Computed values

Within mTASK, Au2GeSe3 [Cmc21] ((100) biaxial strain, ε = +1.5%) is found to have an electron effective mass m* of 0.46 mₑ.

Within r²SCAN, potassium hexafluoroaluminate [I4/mmm] is found to have an electron effective mass m* of 0.59 mₑ.

Within HSE06+D3, Mg2Al2Se5 [P-3m1] (under +4.5% shear between [1-100] and [0001]) is found to have an electron effective mass m* of 0.20 mₑ.

Within r²SCAN, Pb2MgSe3 [Immm] ((001) in-plane biaxial strain of +3%, no out-of-plane cell relaxation) is found to have an electron effective mass m* of 0.22 mₑ.

Within r2SCAN+D3(BJ), InGaS3 [Cmc21] ((010) in-plane biaxial strain of +2.4%, no out-of-plane cell relaxation) is found to have an electron effective mass m* of 0.23 mₑ.

Within r2SCAN+D3(BJ), β-TeO2 [Pbca] (-0.8% uniaxial strain along [001]) is found to have an electron effective mass m* of 0.52 mₑ.

Within optB88-vdW, Sn6H16O4P2 [P-1] (+0.75% biaxial strain in the (100) plane) is found to have an electron effective mass m* of 0.57 mₑ.

HfPtS4 [P1] was studied in LDA, where its electron effective mass m* equals 0.74 mₑ.